First-principles data

wurtzite AlN (space group P63mc), Li on Al's site next to a vacancy of N, charge -2, spin 1/2, about Cs symmetry, nucleus: N with 4 Al at 1.86 to 1.94 Å, 4.79 Å from the atom with the most spin, mean of 2 alike / DFT-HSE06 / ¹⁴N isotropic hyperfine coupling constant: 24.8 MHz / ¹⁴N dipolar HFCC A_dip (A∥ = A_iso + 2A_dip): 1.91 MHz / ¹⁴N quadrupole coupling constant e²qQ/h: 0.13 MHz / nuclear quadrupole coupling asymmetry η: 0.64 / Voronoi spin population of the atom: 0.050 electrons / s-projected spin magnetization within the atom's PAW sphere: 0.008 electrons
hexagonal La2O3, Si–N complex (Si_La–N_O), charge +1, spin 1/2, on the O site with 6 La at a mean 2.73 Å, about Cs symmetry, nucleus: N with 5 La at 2.41 to 2.75 Å, part of the defect and with the most spin / DFT-HSE06 (remark: this charge is never the stable one) / ¹⁴N isotropic hyperfine coupling constant: 17.1 MHz / ¹⁴N dipolar HFCC A_dip (A∥ = A_iso + 2A_dip): 37.0 MHz / ¹⁴N quadrupole coupling constant e²qQ/h: 5.68 MHz / nuclear quadrupole coupling asymmetry η: 0.01 / Voronoi spin population of the atom: 0.885 electrons / s-projected spin magnetization within the atom's PAW sphere: 0.017 electrons
β-Si3N4 (space group P63/m), Pd-on-Si substitution (Pd_Si), charge +1, spin 1/2, about Cs symmetry, nucleus: N with 2 Si at 1.75 Å and 1 Pd at 1.83 Å, 1.83 Å from the atom with the most spin / r2SCAN on HSE06 geometries (remark: in a test radical the isotropic part was over 25% off the all-electron value) / ¹⁴N isotropic hyperfine coupling constant: 10.4 MHz / ¹⁴N dipolar HFCC A_dip (A∥ = A_iso + 2A_dip): 9.27 MHz
h-BN (space group P63/mmc), Be-on-B substitution (Be_B), at the measured lattice, charge 0, spin 1/2, about C2v symmetry, nucleus: N with 3 B at 1.44 to 1.45 Å, 4.24 Å from the atom with the most spin / PBEsol on HSE06 geometries / ¹⁴N isotropic hyperfine coupling constant: 1.30 MHz / ¹⁴N dipolar HFCC A_dip (A∥ = A_iso + 2A_dip): 2.78 MHz / ¹⁴N quadrupole coupling constant e²qQ/h: 0.59 MHz / Voronoi spin population of the atom: 0.054 electrons
ordered Hf0.5Zr0.5O2 (space group Pc), N–La complex (N_O–La_Hf), polar orthorhombic phase, Hf and Zr in alternate (001) planes, charge +1, spin 1/2, on the O site with 2 Hf and 2 Zr at a mean 2.19 Å, about C1 symmetry, nucleus: N with 1 O at 1.36 Å, 1 Hf at 2.15 Å, 1 Zr at 2.15 Å and 1 La at 2.64 Å, part of the defect and with the most spin / DFT-HSE06 (remark: this charge is never the stable one) / ¹⁴N isotropic hyperfine coupling constant: 24.2 MHz / ¹⁴N dipolar HFCC A_dip (A∥ = A_iso + 2A_dip): 35.4 MHz / ¹⁴N quadrupole coupling constant e²qQ/h: -6.23 MHz / nuclear quadrupole coupling asymmetry η: 0.69 / Voronoi spin population of the atom: 0.667 electrons / s-projected spin magnetization within the atom's PAW sphere: 0.017 electrons
alpha-gallium nitride, Tc incorporated on the Ga sublattice, charge +1, spin 1/2, about Cs symmetry, nucleus: N with 1 Tc at 1.92 Å and 3 Ga at 1.98 to 2.01 Å, 1.92 Å from the atom with the most spin / DFT-HSE06 / ¹⁴N isotropic hyperfine coupling constant: -1.91 MHz / ¹⁴N dipolar HFCC A_dip (A∥ = A_iso + 2A_dip): 2.54 MHz / ¹⁴N quadrupole coupling constant e²qQ/h: 0.10 MHz / Voronoi spin population of the atom: 0.041 electrons / integrated p spin density inside the atomic PAW sphere: 0.015 electrons
MgO (space group Fm-3m), Li on Mg's site next to N on O's site, charge +1, spin 1/2, about C1 symmetry, nucleus: N with 1 O at 1.44 Å, 1 Li at 1.90 Å and 3 Mg at 2.01 to 2.32 Å, part of the defect and with the most spin / DD-PBE0 on HSE06 geometries (remark: this charge is never the stable one) / ¹⁴N isotropic hyperfine coupling constant: 27.0 MHz / ¹⁴N dipolar HFCC A_dip (A∥ = A_iso + 2A_dip): 38.2 MHz / ¹⁴N quadrupole coupling constant e²qQ/h: -8.87 MHz / Voronoi spin population of the atom: 0.739 electrons
monoclinic HfO2 (space group P21/c), Zr–N complex (Zr_Hf–N_O), charge +2, spin 1/2, on the O site with 3 Hf at a mean 2.08 Å, about C1 symmetry, nucleus: N with 1 O at 1.38 Å, 1 Zr at 2.15 Å and 1 Hf at 2.24 Å, part of the defect and with the most spin / DD-PBE0 on HSE06 geometries / ¹⁴N isotropic hyperfine coupling constant: 32.4 MHz / ¹⁴N dipolar HFCC A_dip (A∥ = A_iso + 2A_dip): 39.9 MHz / ¹⁴N quadrupole coupling constant e²qQ/h: -6.91 MHz / Voronoi spin population of the atom: 0.773 electrons